formula	space group	theory	volume [Å³ per atom]
trigonal HgHfSe2	P-3m1	r2SCAN+rVV10	26